Calculated properties

ordered Cd₀.₅Zn₀.₅Se (R3m) was studied in PBE, where its ΔH_f equals -0.65 eV per atom.
Within LDA, MgYGaSnN4 (Pm) is found to have a ΔH_f of -0.88 eV per atom.
Within PBE, HfGe₂NbO₈ (Pmm2) (remark: doubtful: it includes the strain energy of another functional's geometry) is found to have a ΔH_f of -2.09 eV per atom.
Al₃PAs₂ (I4̄m2) was studied in PBEsol, where its ΔH_f equals -0.48 eV per atom.
Mo₇CrN₈ (P3m1) was studied in SevenNet-l3i5 (machine-learned potential), where its ΔH_f equals -0.43 eV per atom.
ordered PdGe₀.₂₅Si₀.₇₅ (R3) was studied in r2SCAN (remark: doubtful: it includes the strain energy of another functional's geometry), where its ΔH_f equals -0.28 eV per atom.
Dy₃Co₂Si₂ (Pbcm) was studied in PBE, where its ΔH_f equals -0.64 eV per atom.
Within PET-OMAD-S (machine-learned potential), WZr₂TaSi₄ (Pmmm) is found to have a ΔH_f of -0.33 eV per atom.
Ni₃Au₄ (Cm) (FM spin arrangement) was studied in LDA (remark: doubtful: it includes the strain energy of another functional's geometry), where its ΔH_f equals 0.11 eV per atom.
Ni₆CuAl (P4/mmm) was studied in PBEsol, where its ΔH_f equals -0.20 eV per atom.
Within PBEsol, Sn₅C₇Si₄ (P3m1) is found to have a ΔH_f of 0.84 eV per atom.
V2AlO5 (Cmcm) was studied in PBE+U, where its ΔH_f equals -2.76 eV per atom.
Within r2SCAN, ordered PdNiSi₀.₅Ge₁.₅ (Pm) (remark: doubtful: it includes the strain energy of another functional's geometry) is found to have a ΔH_f of -0.36 eV per atom.
Within PBE, Fe₂CoPt (P4mm) (remark: doubtful: it includes the strain energy of another functional's geometry) is found to have a ΔH_f of -0.12 eV per atom.
Mg₆ZnS₇ (I4̄m2) was studied in MACE-MPA-0 (machine-learned potential), where its ΔH_f equals -1.33 eV per atom.
Co4B3 (C2/c) was studied in PBEsol, where its ΔH_f equals -0.34 eV per atom.
Within PBE, ordered Mg₀.₅Cd₀.₅Co₂O₃ (P3m1) is found to have a ΔH_f of -1.02 eV per atom.
ordered SnSi₀.₅Ge₁.₅N₄ (Cm) was studied in PET-OMAD-S (machine-learned potential), where its ΔH_f equals -0.18 eV per atom.
Within SCAN, TiMoSi2 (Pmmm) is found to have a ΔH_f of -0.33 eV per atom.
Within SevenNet-l3i5 (machine-learned potential), CdCu₃S₄ (P4mm) (remark: doubtful: it includes the strain energy of another functional's geometry) is found to have a ΔH_f of -0.02 eV per atom.
ZnScGaC₂ (P4̄m2) was studied in LDA, where its ΔH_f equals 0.54 eV per atom.
Within vdW-DF-cx, Ti5W3C4 (R3m) (remark: doubtful: it includes the strain energy of another functional's geometry) is found to have a ΔH_f of -0.47 eV per atom.
CdBe₄Au₃ (R3) was studied in MACE-MPA-0 (machine-learned potential), where its ΔH_f equals -0.02 eV per atom.
Within PBE+D3(BJ), ordered Li₄Ba₀.₅Sr₀.₅B₂O₆ (Cmmm) (remark: doubtful: it includes the strain energy of another functional's geometry) is found to have a ΔH_f of -2.48 eV per atom.